Relaxed structures from a DFT study of these cases:
- H2 adsorbed on amorphous WO3 with 4.1 OH per nm² (a model of tungsten's native oxide), carrying the product of MoO2(acac)2 → MoO2(acac)* + acac*
- the reaction MoO2(acac)* + H2 → MoHO2* + Hacac on amorphous WO3 with 4.1 OH per nm² (a model of tungsten's native oxide), carrying the product of MoO2(acac)2 → MoO2(acac)* + acac*
- the reaction MoO2(acac)* + H2 → (MoO2(acac)·H2)* (with its H-H bond parted) on amorphous WO3 with 4.1 OH per nm² (a model of tungsten's native oxide), carrying the product of MoO2(acac)2 → MoO2(acac)* + acac*

They can include metastable forms and reference structures, such as a clean host or a free molecule. Learned potentials proposed many of the starting structures, and made any amorphous part.

A slab (C10H20MoO81W24), relaxed in r2SCAN+rVV10 with the first 41 atoms held:
136
Lattice="13 0 0 -6.5 11.2583 0 0 0 30" pbc="T T F"
O 9.265 6.312 6
O 4.03 7.802 6.834
O 5.082 1.396 6.901
O 6.802 7.093 6.996
W 8.525 6.497 7.505
O 9.619 2.319 7.848
W 5.19 7.299 7.954
O -4.59 11.031 8.09
O 8.461 4.839 8.161
O -3.351 7.589 8.39
W 5.209 1.922 8.495
O -0.436 8.037 8.542
O 4.078 3.421 8.591
O 6.772 2.964 8.651
O 0 2.267 8.779
O 4.562 5.848 8.786
O 1.914 5.646 9.039
W 8.707 3.062 9.056
O 5.324 8.605 9.173
O 6.236 0.538 9.312
O -2.498 9.728 9.434
O 3.776 1.086 9.534
O 7.17 6.813 9.628
W -1.751 8.041 9.59
W 3.144 4.679 9.686
W -3.952 10.958 9.659
O -5.116 9.355 10.006
O -2.032 6.262 10.066
O 8.383 1.628 10.191
O 9.856 3.882 10.182
O 2.038 3.284 10.321
W 0.402 2.379 10.408
O 1.269 0.734 10.642
W 6.707 8.163 10.662
O -0.513 4.042 10.75
W 7.045 0.512 11.014
O 11.819 1.503 11.228
O 2.555 7.682 11.188
O 1.342 10.29 11.179
O 3.686 5.254 11.292
O -0.996 8.367 11.286
O 5.664 9.815 11.327
W -1.929 4.951 11.449
O 5.246 7.29 11.626
O 5.38 0.188 11.752
O -3.485 10.376 11.755
O 9.241 5.726 11.948
O 7.722 7.826 12.18
W 5.077 11.238 12.184
W 3.579 7.041 12.369
O 7.26 1.665 12.525
O -0.997 6.11 12.458
O 3.193 1.654 12.62
O 3.416 11.013 12.722
O 0.555 2.721 12.834
O 10.645 3.734 12.777
W 3.858 0.126 12.946
W -0.711 8.196 13.174
O -2.717 7.738 13.31
O 1.022 8.761 13.332
W 8.812 6.742 13.362
O 2.301 6.094 13.542
O 3.612 8.488 13.534
O 12.57 0.076 13.611
O -1.343 9.724 13.682
O 7.214 5.932 14.049
O 4.603 5.855 14.083
O 5.267 0.958 14.23
W 6.771 1.905 14.323
O 6.099 3.51 14.349
O 8.656 2.827 14.406
O 2.559 3.576 14.402
W 2.42 9.821 14.364
O 7.927 0.037 14.483
W 0.714 3.202 14.502
O 9.679 5.427 14.471
O -3.717 10.803 14.48
W 10.213 3.601 14.687
O -0.78 4.221 14.731
H -0.879 6.318 14.827
O -4.716 8.224 14.835
O 11.023 1.869 14.914
O -0.616 7.257 14.853
W 3.023 5.294 15.096
O 4.022 10.52 15.276
W 6.053 5.53 15.425
O 0.509 1.74 15.501
W 11.928 0.385 15.695
O 1.945 9.008 15.808
W -4.376 9.688 15.772
O 6.861 10.386 15.847
O 1.312 4.628 16.026
O 4.397 4.648 16.133
H 2.312 7.608 16.098
O 7.044 1.845 16.235
O 2.761 6.716 16.222
O 5.978 6.996 16.276
O -2.632 9.088 16.285
O 10.16 3.891 16.511
H 0.711 5.253 16.467
H 7.626 1.158 16.576
H 7.224 3.6 16.615
O 7.111 4.575 16.62
H -2.707 4.821 16.845
O -2.388 6.377 16.942
O 2.516 0.014 17.101
O 11.635 0.689 17.345
Mo -1.687 7.883 17.367
O -4.897 8.795 17.518
O -0.209 9.363 17.522
H 2.159 10.896 17.658
O 0.009 6.725 17.803
H 1.421 2.3 18.084
C 1.982 0.283 18.226
C 0.794 9.424 18.3
H 7.179 0.288 18.421
H 2.339 5.419 18.381
H 3.123 2.062 18.453
C 1.435 10.763 18.47
C 0.969 7.015 18.62
C -5.315 9.261 18.641
C 2.119 1.699 18.677
O -2.249 8.158 18.928
H 6.305 7.709 18.997
C 1.334 8.309 18.951
C -5.202 10.597 19.001
C 1.711 5.842 19.169
H 1.987 10.831 19.405
H 1.002 5.073 19.479
C 7.092 8.236 19.542
H 2.168 8.454 19.622
H 1.887 1.824 19.732
H 7.863 7.499 19.779
H 2.348 6.127 20.003
H -5.608 10.908 19.952
H 6.702 8.671 20.459
